[CCSD(T)//ωB97X-D3(BJ)] gas-phase electron-impact dissociative ionization AlClBr2 + e⁻ → Cl⁺ + AlBr2 + 2e⁻ (remark: not checked against measurements): thermochemical threshold at 0 K = 17.80 eV
[RPBE//rev-vdW-DF2] the reaction 1/2 [RhCl(CO)2]2(g) + 1/2 H2(g) → Rh(s) + 2 CO(g) + HCl(g) (remark: this method missed its lab check, putting depositions too far uphill): reaction energy from total electronic energies = 1.67 eV, ΔG at 200 °C with each gas at 1 bar = 0.20 eV, ΔG at 300 °C with each gas at 1 bar = -0.08 eV, ΔG at 400 °C with each gas at 1 bar = -0.36 eV
[PBEsol on HSE06 geometries] m-HfO2(001) on a-SiO2, interstitial H (charge +1; 0.4 Å into the amorphous SiO2 from the interface; nearest its centre are H at 0.0 Å, O at 1.0 Å and O at 2.2 Å) in a stack (remark: atoms' shifts narrowly missed their lab check; one small model of the interface): Si 2p ΔBE due to the defect (initial state, single atom, r = 2.8 Å from the defect centre) = 0.36 eV, mean initial-state O 1s core-electron binding energy shift (ΔCEBE) induced by the defect on 2 atoms lying 3.2 Å from its centre = 0.29 eV, O 1s ΔBE due to the defect (initial state, single atom, r = 3.3 Å from the defect centre) = 0.29 eV, O 1s ΔBE due to the defect (initial state, single atom, r = 3.5 Å from the defect centre) = 0.34 eV, Si 2p ΔBE due to the defect (initial state, single atom, r = 3.6 Å from the defect centre) = 0.31 eV, O 1s ΔBE due to the defect (initial state, single atom, r = 3.6 Å from the defect centre) = 0.34 eV
[LAK + Boltzmann transport with a constant relaxation time] BSi2Ti6 (space group P-62m), DFT-r2SCAN optimised crystal structure (remark: the same calculation in r2SCAN missed its lab check on Hall coefficients for a constant mean free path; so anisotropic that a polycrystal's value can lie far from the mean): initial slope dρ_H/dB of the ordinary Hall resistivity for B ∥ a at 295 K (negative if electron-like) = 1.85 ×10⁻¹⁰ m³/C, 295 K low-field ordinary Hall coefficient (B along c, electrons negative, holes positive) = 8.00 ×10⁻¹⁰ m³/C, direction-averaged initial slope dρ_H/dB of the ordinary Hall resistivity at 295 K (negative if electron-like) = 3.90 ×10⁻¹⁰ m³/C
[optB88-vdW//rev-vdW-DF2] reaction cyclo[C(CH2CH3)CH2CH2CHCH]* → EtCpH* + H* on Ni-terminated δ-Ni2Si(100) (axes b < a < c), EtCpH: 1-ethylcyclopentadiene (remark: the same calculation in rev-vdW-DF2 missed its lab check): intrinsic activation energy of the surface step, from the adsorbed reactant = 0.31 eV
[r2SCAN+rVV10 on rescaled rev-vdW-DF2 geometries] Al-terminated γ-TiAl(110) surface with one topmost-layer Al atom replaced by Br, Miller indices refer to the four-atom cell (remark: the same calculation in rev-vdW-DF2 missed its lab check on pure metals; the slab may have a lower magnetic state): substitution energy of Br for Al (Br referenced to gas-phase HBr minus ½ H2, Al to solid Al) = -0.33 eV, E_segr from a like site at 5.5 Å depth to this site (negative if exothermic) = -3.13 eV
[LAK on r2SCAN geometries] In2O3 with an amorphous structure, In atom (bonded to 5 O; to 6 O without the defect; 3.51 Å from the defect) at an O vacancy holding one H (charge +1; as H on metal; the missing O was bonded to 4 In; nearest metals In at 1.8 Å, In at 2.6 Å, In at 2.6 Å, In at 3.6 Å and In at 3.6 Å) (remark: such values missed their lab check, which had only other elements; a learned potential made the glass; includes a lasting rearrangement of the glass): ¹¹⁵In quadrupolar coupling constant C_Q = 130 MHz
[a collision-limit estimate on r2SCAN-D4//PBE0-D3(BJ)] gas-phase reaction WF5(NEt2) → WF5 + NEt2 (remark: not checked against measurements): upper-limit estimate of log10(k_∞ / s⁻¹) at T = 200 °C = -13.8, upper-limit estimate of log10(k_∞ / s⁻¹) at T = 300 °C = -7.8, upper-limit estimate of log10(k_∞ / s⁻¹) at T = 400 °C = -3.6